DFT results

HSE06 gives N on Ge's site with added H near the interface of GeO2 on Ge(001) (4.0 Å into the Ge from interface 1) (remark: one site in one model; a metastable level; this method missed its lab check) a transition level above valence band of Ge (0/-1) of 0.62 eV and a transition level above valence band of Ge (-1/-2) of 0.49 eV.